Calculated properties

Q: What does r2SCAN+rVV10 give for Pt₄ZrSTe₉ (#8) (lattice parameters set to Hf₄ZrSTe₉ values)?
A: The density of states within about 0.4 eV of the Fermi level is 0.246 states/eV per atom.

Task: estimate the hybrid DFT (HSE06) result for Al₃HfRh₈ (#156).
Answer: density of states within about 0.4 eV of the Fermi level 0.515 states/eV per atom

Q: What does DFT (PBEsol) give for Ni₃In (#221) (ferromagnetic configuration)?
A: The density of states within about 0.4 eV of the Fermi level is 1.139 states/eV per atom, the spin polarisation near the Fermi level is -29.51 % and the largest spin moment on one atom is 0.252 μB.

Task: estimate the DFT (PBEsol) result for Mn₂IrCo₂PdAl₂ (#47).
Answer: density of states within about 0.4 eV of the Fermi level 0.429 states/eV per atom, spin polarisation near the Fermi level 38.92 %, largest spin moment on one atom 3.242 μB and energy relative to the P-4m2 order 25.44 meV/atom

Task: estimate the mBEEF result for GaAl₅N₅Sb (#156).
Answer: density of states within about 0.4 eV of the Fermi level 0.092 states/eV per atom

Task: estimate the DFT (r2SCAN) result for Nb4GaS8 (F-43m) (at 2 GPa).
Answer: density of states within about 0.4 eV of the Fermi level 0.486 states/eV per atom

Task: estimate the r2SCAN-L result for W4Ta3Mo9 (Pm-3m) (+2.4% biaxial strain in the (110) plane).
Answer: density of states within about 0.4 eV of the Fermi level 0.480 states/eV per atom

Task: estimate the TPSS result for W₂Sn₃S₃Se₇ (#156).
Answer: density of states within about 0.4 eV of the Fermi level 0.292 states/eV per atom